{"formula": "HF + CC(F)(F)C(=O)O (T = 145 °C, P = 3000 Pa)", "xc": "B3LYP-D3(BJ)", "remark": "the pressure is the additive's, beside 1,000 Pa of HF", "helper's saddle energy on oxide [eV]": 0.24}